r²SCAN predicts that Zn at the Σ3 (112)[1-10] symmetric tilt grain boundary in bcc W (one solute atom per 0.74 nm²) (remark: this method missed its lab check) has a segregation energy from a substitutional site in bulk W (negative if bound) (most stable site) of -0.34 eV.